DFT results

gadolinium tungstate [Pbcn]
functional: DFT (r2SCAN)
remark: without LO-TO splitting
ω_max(Γ): 1013 1/cm

half-Heusler LiMgAs
functional: r²SCAN+SOC
thermoelectric power of the undoped crystal at 900 K with density-of-states scattering: -828 μV/K

gadolinium oxychloride [P4/nmm], evaluated at temperature T = 300 K
functional: DFT (r2SCAN)
median free path of the heat carriers: 10 nm
median vg (heat carriers): 2.5 km s⁻¹
median heat-carrier lifetime: 4.7 ps

lithium zinc nitride [F4̄3m]
functional: DFT (r2SCAN)
constant-volume specific heat (Cv, 298 K): 0.658 J g⁻¹ K⁻¹

MgMnTi(PO₄)₃ [Cc]
functional: r²SCAN+U
magnetic moment per atom: 0.2 μ_B/atom

MnInTeO6 [Pc]
functional: r²SCAN+U and HSE06
remark: signs depend on the cell's orientation
piezoelectric charge coefficient d11: -0.6 pC/N
piezoelectric charge coefficient d12: 1.1 pC/N
piezoelectric charge coefficient d13: -0.7 pC/N
piezoelectric charge coefficient d15: -1.9 pC/N
piezoelectric charge coefficient d24: -2.0 pC/N
piezoelectric charge coefficient d26: -2.9 pC/N

Mg₄IrCu [I422]
functional: DFT (r2SCAN)
plasma frequency ωp: 2.6 eV
RMS Fermi speed: 0.52 ×10⁶ m/s
ħω_ln: 15 meV
λ-weighted rms phonon frequency √⟨ω²⟩: 21 meV
Eliashberg function moment 2∫ω α²F(ω) dω: 53 meV²
energy below which phonons contribute 50% of the EPC constant λ: 17 meV

NiAs-type aluminum arsenide [P6₃/mmc]
functional: DFT (r2SCAN)
pressure derivative of the highest mode frequency: 5.2 cm-1/GPa
Gruneisen parameter of the highest phonon mode: 1.17
lowest mode gamma of vibrations at 50 cm-1 or higher: 1.17
B: 93 GPa
measured: bulk modulus = 73 GPa (NiAs type, high-pressure phase, extrapolated to zero pressure, EDXD)